Computed values

baddeleyite-type HfO2, B_Hf defect, charge +1, spin 1, about C1 symmetry, nucleus: Hf with 7 O at 2.03 to 2.20 Å, 4.39 Å from the atom with the most spin by PBEsol on HSE06 geometries (remark: a lower, rearranged state exists; the isotropic part lacks core polarization) → isotropic hyperfine coupling constant of ¹⁷⁷Hf -10.4 MHz, ¹⁷⁷Hf anisotropic hyperfine parameter b (A∥ = a + 2b) -0.33 MHz